DFT results

cesium copper fluoride CsCuF3 [C2/c]; HSE06; calculated smallest valence-to-conduction band separation at the same k-point: 4.91 eV; density: 4.34 g/cc
magnesium titanium technetium oxide Mg2TiTcO6 [R3]; r²SCAN+U; calculated smallest valence-to-conduction band separation at the same k-point: 1.95 eV
AlNbSe4Br4 [P-1]; HSE06; calculated smallest valence-to-conduction band separation at the same k-point: 0.48 eV
Tl2CdTe2 [Ibam]; r²SCAN+rVV10; calculated smallest valence-to-conduction band separation at the same k-point: 1.31 eV
Na-Au-Bi compound Na2AuBi [Cmme]; HSE06; calculated smallest valence-to-conduction band separation at the same k-point: 0.60 eV
barium lutetium zinc oxide BaLu2ZnO5 [P4/mbm]; HSE06; calculated smallest valence-to-conduction band separation at the same k-point: 4.08 eV
BiPtTe5Br3 [Cc]; HSE06; calculated smallest valence-to-conduction band separation at the same k-point: 1.41 eV
boron orthophosphate (BPO4) [Pc]; HSE06; calculated smallest valence-to-conduction band separation at the same k-point: 9.38 eV